compound & space group & method & surface energy [J/m²] \\
\hline
(111) CoFeMn2 surface & F-43m & r2SCAN & 2.0 \\
(10-17) CaGeB2O6 surface & R-3 & r2SCAN & 1.0 \\